CaNiZn (space group Imma) (at the lattice parameters of CaNiAu) was studied in AM05, where its theoretical band gap Eg equals 0.00 eV.